formula	case	method	remark	binding energy E_b of the nitrogen 1s level with respect to the vacuum level of the surface without adsorbates (calibrated to one measured line) [eV]	N 1s binding energy shift relative to the substrate peak [eV]
β-Si3N4(0001) with 6.0 NH2 and 6.0 NH per nm²	N atom (in C6H18HfN3; bonded to 2 C and Hf; accepting an H bond from N; one of 3 alike) of the adsorbed product of the step N-H* + HfCp(NMe2)3 → N-Hf(NMe2)3* + CpH, coverage 0.67 per nm²	PBEsol ΔSCF on r2SCAN+rVV10 geometries	its lab check passed, but had no case like this; the product may have lower forms	401.51	0.96